When F-43m GaAs(100) covered by P-4m2 InGaP2(001) [zincblende (100)], coincidence cell 2 is calculated with r²SCAN+rVV10 with HSE06 band edges, the valence band offset of InGaP2 with respect to GaAs is -0.419 eV and the conduction band offset of InGaP2 with respect to GaAs is 0.0556 eV. As measured, the interface of Ga0.5In0.5P with GaAs has a valence band offset of 0.262 eV (GaAs's edge is the higher, film, lattice-matched, from band gap difference of 483 meV minus measured conduction band offset, infrared intersubband absorption). As measured, the interface of GaAs with Ga0.5In0.5P has a conduction band offset of 0.03 eV (Ga0.5In0.5P's edge is the higher, lattice-matched).

When I-42m Cu2CdSiTe4(001) covered by Imma Zn2SnO4(001) [spinel (100)] is calculated with r²SCAN+rVV10 with HSE06 band edges, the valence band offset of Zn2SnO4 with respect to Cu2CdSiTe4 is -1.96 eV and the conduction band offset of Zn2SnO4 with respect to Cu2CdSiTe4 is -0.281 eV.

When P-3m1 BaMg2P2(0001) covered by I-42d AgAlTe2(101) is calculated with r²SCAN+rVV10 with HSE06 band edges, the valence band offset of AgAlTe2 with respect to BaMg2P2 is -0.0222 eV and the conduction band offset of AgAlTe2 with respect to BaMg2P2 is 0.183 eV.

We ran r²SCAN+rVV10 with HSE06 band edges on Amm2 BaTiO3(100) covered by I-43m Li3NbO4(100) and found that its valence band offset of Li3NbO4 with respect to BaTiO3 is -0.181 eV and its conduction band offset of Li3NbO4 with respect to BaTiO3 is 1.79 eV.

When C2/m Ga2O3(100) covered by Pnma NdRhO3(011) is calculated with r²SCAN+rVV10 with HSE06 band edges (remark: 4f levels left out), the valence band offset of NdRhO3 with respect to Ga2O3 is 2.27 eV and the conduction band offset of NdRhO3 with respect to Ga2O3 is 0.370 eV.

We ran r²SCAN+rVV10 with HSE06 band edges on Fm-3m CaF2(111) on P63mc CdBr2(0001) [4H polytype], fit 2 and found that its valence band offset of CaF2 with respect to CdBr2 is -1.43 eV and its conduction band offset of CaF2 with respect to CdBr2 is 4.18 eV.

When Fm-3m CaF2(111) on R-3m KLuS2(0001) is calculated with r²SCAN+rVV10 with HSE06 band edges, the valence band offset of CaF2 with respect to KLuS2 is -6.75 eV and the conduction band offset of CaF2 with respect to KLuS2 is -0.542 eV.

We ran r²SCAN+rVV10 with HSE06 band edges on Pm-3m BaZrO3(100) covered by I-4 ZnIn2Te4(100) and found that its valence band offset of ZnIn2Te4 with respect to BaZrO3 is 0.857 eV and its conduction band offset of ZnIn2Te4 with respect to BaZrO3 is -2.38 eV.

When Fm-3m Cs2ZrCl6(111) covered by P-3m1 CaMg2Bi2(0001) is calculated with r²SCAN+rVV10 with HSE06 band edges, the valence band offset of CaMg2Bi2 with respect to Cs2ZrCl6 is 5.01 eV and the conduction band offset of CaMg2Bi2 with respect to Cs2ZrCl6 is 0.656 eV.

We ran r²SCAN+rVV10 with HSE06 band edges on Fm-3m MgO(100) covered by Fm-3m RbH(100), coincidence cell 2 and found that its valence band offset of RbH with respect to MgO is 1.23 eV and its conduction band offset of RbH with respect to MgO is -1.56 eV.

We ran r²SCAN+rVV10 with HSE06 band edges on P6_3/mmc LiNbO2(0001) covered by R-3 CrCl3(0001) and found that its valence band offset of CrCl3 with respect to LiNbO2 is -2.94 eV and its conduction band offset of CrCl3 with respect to LiNbO2 is -1.38 eV.

We ran r²SCAN+rVV10 with HSE06 band edges on P6_3/mmc Li3P(10-10) covered by Cmc2_1 K2Se3(110) and found that its valence band offset of K2Se3 with respect to Li3P is 0.00883 eV and its conduction band offset of K2Se3 with respect to Li3P is 0.207 eV.

When Fd-3m La2Sn2O7(100) covered by Fm-3m BaO(100) is calculated with r²SCAN+rVV10 with HSE06 band edges, the valence band offset of BaO with respect to La2Sn2O7 is 1.02 eV and the conduction band offset of BaO with respect to La2Sn2O7 is -0.195 eV.

When I-42d CuGaS2(101) covered by F-43m SiGe(110) is calculated with r²SCAN+rVV10 with HSE06 band edges, the valence band offset of SiGe with respect to CuGaS2 is 0.942 eV and the conduction band offset of SiGe with respect to CuGaS2 is -0.234 eV.

We ran r²SCAN+rVV10 with HSE06 band edges on Fd-3m Si(100) covered by I4/mmm Ba3In2O6(001) and found that its valence band offset of Ba3In2O6 with respect to Si is -1.34 eV and its conduction band offset of Ba3In2O6 with respect to Si is -0.339 eV.

When P63/mmc Al5C3N(0001) on Fm-3m GeTe(100) is calculated with r²SCAN+rVV10 with HSE06 band edges, the valence band offset of Al5C3N with respect to GeTe is -1.14 eV and the conduction band offset of Al5C3N with respect to GeTe is 0.877 eV.